Computed values

At the PBEsol level, the (10-14) surface plane of calcite-type gallium borate shows a surface energy per unit area of 0.77 J/m2.

At the r²SCAN level, Bi1 Ga3 In28 O48 (#2) shows a magnetic moment of 0.00 μ_B/atom.

According to r²SCAN+rVV10, As7 Bi24 Nb1 S48 (#1) has a D_calc of 5.80 g/cm³, an energy relative to competing phases of 60 meV/atom and an atomisation energy per atom of 3.32 eV atom⁻¹.

At the r²SCAN level, Ba3 Na1 Nb1 O6 (#167) shows a modulus of rigidity (G) of 43 GPa and a Young's modulus E of 112 GPa.

At the HSE06 level, AuIn15As16 (I-43m) shows a computed band-gap energy of 0.00 eV.

According to r²SCAN, Ba5 O2 Sb2 (#123) has a magnetic moment of 0.00 μ_B/atom.

According to r²SCAN, Lu4 O12 Zr3 (#2) has a heat of formation of -3.82 eV atom⁻¹.

According to r²SCAN, the (010) surface plane of Nb1 O4 Zr1 (#12) has an ionization potential (IP) of 3.75 eV.

At the r²SCAN level, the (116) surface plane of Cu2 Ge2 Mg1 (#139) shows a surface energy per unit area of 0.78 J/m2.

According to the study of a defect (r²SCAN, along one configuration coordinate), a N_O center in Bi28 Mo2 O47 (#1) has a defect Huang-Rhys factor S of 7.8 and a RT width of the acceptor PL band of 0.39 eV.

According to r²SCAN, C4 Ga1 Ti8 (#87) has a magnetic moment of 0.00 μ_B/atom.

According to r²SCAN, In1 Ni2 Y2 (#65) has a bulk elastic modulus of 84 GPa.

At the r²SCAN level, Bi1 Ge3 Li1 Te5 (#160) shows a mean atomic volume of 28.6 Å^3/atom.

According to r²SCAN, the (11-20) surface plane of Cu1 Lu1 S2 (#156) has a surface energy per unit area of 0.81 J/m2.

According to r²SCANh, Nb1 O48 Sr24 W7 (#2) has a D_calc of 6.18 g/cm³ and an energy relative to competing phases of 14 meV/atom.

At the r²SCAN level, the (100) surface plane of Co1 Sb1 Se1 (#10) shows a molecular NH3 adsorption energy (DFT, r2SCAN) of -0.16 eV.

According to r²SCAN, Nd1 Pd3 S4 (#223) has a heat of formation of -1.07 eV atom⁻¹.

According to r²SCAN+rVV10, the (110) surface of Zn3BeS4 (I-42m) has a depth of the valence band maximum below the vacuum level in semilocal DFT of 6.43 eV and a semilocal electron affinity χ = E_vac − EC of 3.05 eV.

According to PBEsol, Ti3GaC2 MAX phase has a modulus of rigidity (G) of 135 GPa and a Young's modulus E of 321 GPa.

At the PBEsol level, the (112) surface plane of B2 C2 Y1 (#127) shows a work function Φ of 2.68 eV.

At the r²SCAN level, CuHg2GaS4 (I-4) shows an electron density-of-states effective mass of 0.05 mₑ, a valence-band DOS effective mass of 1.96 mₑ, a minimum CB to CB+1 separation ΔE_min around the CBM of 2.08 eV, an electron effective mass in the lightest direction of 0.06 mₑ, an electron effective mass in the heaviest direction of 0.07 mₑ and a splitting between the spin-up and spin-down conduction band minima of 0.00 eV.

According to RPBE, B1 Mg1 Ru1 (#70) has an E_ads(H) − E_ads(CO) (RPBE) of 1.17 eV.

According to r²SCAN+rVV10, Li1 O5 Sc4 (#87) has a D_calc of 4.25 g/cm³, an energy relative to competing phases of 33 meV/atom, an atomisation energy per atom of 6.52 eV atom⁻¹ and a D(EF) of 0.29 per eV per atom.

At the r²SCAN+rVV10 level, Cu1 La3 Pt2 (#63) shows a magnetic moment of 0.00 μ_B/atom.

According to r²SCAN, Ir2 Sn1 V1 (#139) has a D_calc of 14.98 g/cm³, an energy relative to competing phases of 133 meV/atom, an atomisation energy per atom of 5.89 eV atom⁻¹ and a D(EF) of 0.72 per eV per atom.

According to r²SCAN+rVV10, ordered In0.5Al0.5Sb (#115) has a heat of formation of -0.21 eV atom⁻¹.

At the r²SCAN level, O6 Ra5 Y1 (#12) shows a mean atomic volume of 21.3 Å^3/atom.

At the r²SCAN+rVV10 level, Sb2 Si1 Zn1 (#122) (spin-paired calculation) shows a computed direct gap Eg^dir of 1.03 eV.

At the r²SCAN+rVV10 level, the (210) surface plane of A15 Ta3Au shows a surface energy per unit area of 2.92 J/m2.

According to r²SCAN+U, Pb2MnTeO6 (C2/m) has a computed direct gap Eg^dir of 2.22 eV.

At the r²SCAN level, Ni4 Y11 Zn9 (#65) shows a modulus of rigidity (G) of 25 GPa and a Young's modulus E of 67 GPa.

According to r²SCAN+rVV10, the (11-26) surface plane of Pb3 Se4 (#166) has a surface energy per unit area of 0.32 J/m2.